Computed values

formula & symmetry & system & theory & smallest-magnitude principal component of the carbon-13 HFC tensor [MHz] & A(¹³C) principal value (second largest in magnitude) [MHz] & ¹³C hyperfine tensor eigenvalue with the largest absolute value [MHz] & part of the ¹³C hyperfine constant a$_{iso}$ due to core-electron spin polarization [MHz] \\
\hline
carbon & Fd$\bar{3}$m & point defect Cd$_\text{C}$, charge -1, spin 1/2, about C3v symmetry, nucleus: C with 3 C at 1.49 Å and 1 Cd at 1.94 Å, with the most spin & hybrid DFT (HSE06) & 15.7 & 15.7 & 184 & -67.9 \\